Q: What does MGGAC give for RuLaCa2O6 (R-3)?
A: The max. atomic spin moment ms is 2.257 Bohr magnetons and the median optical excitation energy is 6.547 eV.

Q: What does r2SCAN+D3(BJ) give for Cu3Na2Ge4O12 (P-1) (remark: not the ground state)?
A: The max. atomic spin moment ms is 0.692 Bohr magnetons.

Q: What does hybrid DFT (HSE06) give for Mn2La3N5 (100) (Immm) (7.2 Å film) (remark: not the ground state)?
A: The max. atomic spin moment ms is 3.032 Bohr magnetons.

Task: estimate the DFT-PBEsol result for a (11-20)-oriented slab of Sm2CN2O2 (about 10 Å thick, with Y for the outermost Sm).
Answer: max. atomic spin moment ms 4.942 Bohr magnetons

Q: What does DFT (r2SCAN) give for NiPtF2 (11-20) (R-3m) (4.2 Å film)?
A: The max. atomic spin moment ms is 1.736 Bohr magnetons.

Task: estimate the r2SCAN+rVV10 result for CrSrBaO4 (P21/m).
Answer: max. atomic spin moment ms 1.545 Bohr magnetons

Q: What does DFT-PBEsol give for ReBaF6 (11-20) (R-3m) (11.2 Å film)?
A: The max. atomic spin moment ms is 1.687 Bohr magnetons.

Q: What does DFT (r2SCAN) give for a neutral Si monovacancy (V_Si) (site 2 of 2) in ZnMgSiO4 (Cm) (28-atom cell) (remark: doubtful)?
A: The max. atomic spin moment ms is 1.345 Bohr magnetons.

Task: estimate the DFT-PBEsol result for a (100)-oriented slab of GaPd2Mn (about 8 Å thick ({110} on the underlying tetragonal axes), with Cd for the outermost Ga).
Answer: max. atomic spin moment ms 4.088 Bohr magnetons

Q: What does HISS give for SnTiK2O6 (P4mm)?
A: The max. atomic spin moment ms is 0.574 Bohr magnetons.

Q: What does DFT (LDA) give for Hg4Cd12PS15 (Imm2) (remark: doubtful)?
A: The max. atomic spin moment ms is 0.026 Bohr magnetons.

Q: What does DFT (r2SCAN) give for FeCr3Mn2O8 (R-3m)?
A: The max. atomic spin moment ms is 4.058 Bohr magnetons.

Q: What does HSE12 give for AgFeKF6 (100) (C2) (8.8 Å film)?
A: The max. atomic spin moment ms is 4.371 Bohr magnetons.

Task: estimate the DFT (r2SCAN) result for Ba2PoMnO6 (110) (Fm-3m) (11.6 Å film) (remark: not the ground state).
Answer: max. atomic spin moment ms 2.645 Bohr magnetons

Q: What does DFT-PBEsol give for the (100) surface of Sr2Fe2OSe2F2 (I4/mmm) (4.0 Å film)?
A: The max. atomic spin moment ms is 3.194 Bohr magnetons.

Task: estimate the DFT (LDA) result for the (110) surface of MoGeO4 (I41md) (6.8 Å film).
Answer: max. atomic spin moment ms 0.000 Bohr magnetons